DFT results

Crystal & Symmetry & System & Functional & Remark & Electrical resistivity at 300 K [micro-ohm cm] \\
\hline
CuIn2 & #225 & - & r2SCAN meta-GGA & - & 4.9 \\
TiCuAl6 & #225 & - & DFT (PBEsol) & - & 10.3 \\
Ti3Ir2CuGa2Al & #38 & - & r2SCAN meta-GGA & doubtful & 94.3 \\
Hf2NbN2 & #160 & - & r2SCAN meta-GGA & - & 60.6 \\
Ba2YS3 & P-3m1 & - & DFT (PBEsol) & - & 32.2 \\
Sc3TiZn4 & P4/mmm & - & DFT (PBEsol) & - & 49.3 \\
Hf4RhGa & P4/mmm & - & DFT (PBEsol) & - & 26.4 \\
Ba2Au2In & #71 & - & r2SCAN meta-GGA & - & 51.6 \\
TaNbPt & Fmmm & on the lattice of TaNbCo & r2SCAN meta-GGA & - & 47.4 \\
Ti2PdN & R3m & - & DFT (PBEsol) & - & 42.7 \\
TiCoAl & #107 & -1.5% strain along [001], no Poisson relaxation & r2SCAN meta-GGA & - & 49.0 \\
BaAuIn3 & #107 & - & r2SCAN meta-GGA & - & 17.6 \\